Computed values

* bare Ru(0001), surface Ru atom (bonded to 9 Ru, and to Mo of the adsorbate; 0.1 Å below the adsorbate-free surface's top heavy atom) beside the adsorbed product of the step MoOCl4 → MoOCl3* + Cl*, coverage 0.99 per nm²: r2SCAN+rVV10 (remark: the product may have lower forms) length of the shortest ruthenium–ruthenium bond 2.52 Å, largest bonded Ru–Ru distance 2.79 Å, ruthenium–molybdenum bond distance to the adsorbate 2.38 Å